- LiSmPd2P2 [P-3m1], +2.4% uniaxial strain along [1-100], other dimensions held: GGA-PBEsol net magnetic moment μ 0.92 μ_B/atom
- Sc2CoCrO6 [R-3]: HSE06 hybrid DFT net magnetic moment μ 0.30 μ_B/atom
- Fe3Al (triiron aluminide) [Fm-3m], (111) in-plane biaxial strain of +2%, no out-of-plane cell relaxation: GGA-PBEsol net magnetic moment μ 1.49 μ_B/atom [experimental value: unstrained Fe3Al (Fm-3m): saturation moment per atom = 1.3 μB]
- RuAg2Cu3 [P3m1], +2.4% (0001) biaxial strain: r2SCAN meta-GGA (remark: doubtful) net magnetic moment μ 0.18 μ_B/atom
- AlCo3 [Pm-3m]: HLE17 net magnetic moment μ 1.06 μ_B/atom
- NdAgIn3 [I4mm]: HSE06 hybrid DFT net magnetic moment μ 0.61 μ_B/atom
- UCo2Ge2 [I4/mmm]: DFT-LDA net magnetic moment μ 0.46 μ_B/atom
- CrRuPd6 [P4/mmm]: r2SCAN meta-GGA (remark: doubtful) net magnetic moment μ 0.90 μ_B/atom
- Mn3PtN [P-4m2]: GGA-PBEsol net magnetic moment μ 0.00 μ_B/atom
- CrNi [P4/mmm]: GGA-PBEsol net magnetic moment μ 0.00 μ_B/atom
- Ca2MnI6 [P-31m], at a pressure of 2 GPa: r2SCAN+rVV10 net magnetic moment μ 0.56 μ_B/atom
- VMo3S7Se [P3m1], cell parameters taken from TaMo3S7Se: r2SCAN meta-GGA net magnetic moment μ 0.08 μ_B/atom